[r²SCAN] Ta2NbW3Mo6 in No. 71: number of electrons in occupied 4d states per Mo atom = 5.3, molybdenum 4d band centre (filled states only, Fermi level at zero) = -2.49 eV
[r²SCAN] LaEuGa3O7 in No. 35: number of electrons in occupied 2p states per O atom = 4.9, oxygen 2p band centre (filled states only, Fermi level at zero) = -5.97 eV
[r²SCAN] GdCo2Si2 in No. 139: number of electrons in occupied 3p states per Si atom = 2.9, silicon 3p band centre (filled states only, Fermi level at zero) = -3.67 eV
[r²SCAN] K3PtH5 in No. 127: number of electrons in occupied 3p states per K atom = 6.0, occupied K 3p band center relative to the valence band maximum = -12.97 eV, number of electrons in occupied 5d states per Pt atom = 9.1, occupied Pt 5d band center relative to the valence band maximum = -1.36 eV, number of electrons in occupied 1s states per H atom = 1.4, occupied H 1s band center relative to the valence band maximum = -1.98 eV